DFT results

crystal & space group & functional & remark & result \\
\hline
KTh2Se6 & I4/mmm & r²SCAN+rVV10 & - & spectral width of the hyperbolic region 0.75 eV; chroma √(a*² + b*²) 21; L* 65; a* (+ red, − green) 3; color coordinate b* 21; minimum plasma energy over polarizations 0.08 eV \\
lithium aluminum tetrafluoride (LiAlF4) & P3121 & r²SCAN+rVV10 & without LO-TO splitting & top zone-centre optical mode 840 cm⁻¹ \\
tetralithium diphosphate (Li4P2O7) & P-1 & DFT-r2SCAN & - & largest principal value of the r2SCAN BTE lattice thermal conductivity tensor at 300 K 6.26 W/(m·K); Λ at κ_cum/κ_L = 0.5 (r2SCAN phonon BTE, 300 K) 55.8 nm; isotopically pure average lattice thermal conductivity at 300 K (r2SCAN, BTE) 5.76 W/(m·K); four-phonon (4ph) share of scattering among the phonons responsible for heat transport at 300 K from the Peierls–Boltzmann equation in r2SCAN 15 % \\
GeCl2 & P-3m1 & r²SCAN+rVV10 & - & ρ 3.13 g/cm³; cohesive energy 3.10 eV/atom \\